Calculated properties

[r2SCAN+rVV10] La8Ge3SbTe4 (R-3m): V/N = 33 Å³/atom
[r²SCAN] Ba₃Sr₄Ca₄ (C2/m): V/N = 53 Å³/atom
[r2SCAN+rVV10] C17H15NO3 (P-1): V/N = 9 Å³/atom
[r2SCAN+rVV10] C₁₀H₈Cl₂I₂N₂Pt (C2/c): V/N = 14 Å³/atom
[r²SCAN] MgRuAs (Pnma): V/N = 16 Å³/atom
[r2SCAN+U+rVV10] K₂LiCrCl₆ (P3̄m1): V/N = 24 Å³/atom
[r²SCAN] CoIr₂ (Cm): V/N = 13 Å³/atom
[r²SCAN] Sr4Ca5Mg2 (P2/m): V/N = 44 Å³/atom
[r²SCAN] Pb₂ScSbO₆ (C2/c): V/N = 13 Å³/atom
[r²SCAN] La₂IrZn₃Ge₄ (P4̄m2): V/N = 19 Å³/atom
[r²SCAN] Pd12Ga3Al (P4/mmm): V/N = 15 Å³/atom
[r2SCAN+rVV10] KSrTbBr₆ (P3̄1c): V/N = 37 Å³/atom
[r²SCAN] ScFeCo4 (F-43m): V/N = 13 Å³/atom
[r²SCAN] Zr₄InC₂P (P6̄m2): V/N = 17 Å³/atom
[r2SCAN+U] PbCd₂CoF₈ (P2/m): V/N = 13 Å³/atom
[r2SCAN+rVV10] Pb₂Sb₂S₅ (Pnma): V/N = 25 Å³/atom